Calculated properties

Formula  Symmetry  Case  Functional  Lowest zone-center optical phonon frequency (negative if imaginary) [cm^-1]
CdZnSe2  P3m1  -  LDA  34.91
HfTiIr2Si4  Pm  -  PET-MAD-S 1.6 (machine-learned potential)  55.25
barium calcium lead selenide BaCa₂PbSe  P4/mmm, no. 123  -  WC  -69.85
HfNbSi₂O₈  I4̄, no. 82  -  SevenNet-0 (machine-learned potential)  132.3
L10 FePd  P4/mmm  at 2.5 GPa  PET-OMat-S (machine-learned potential)  200.6
rutile nickel(II) fluoride  P4₂/mnm, no. 136  -  MACE-MPA-0 (machine-learned potential)  26.36
titanium tungsten aluminum carbide Ti₃W₃Al₂C₄  P3̄m1, no. 164  -  PET-OMat-S (machine-learned potential)  53.99
titanium aluminide  P6̄m2, no. 187  -0.8% biaxial strain in the (11-20) plane  PBEsol  175.0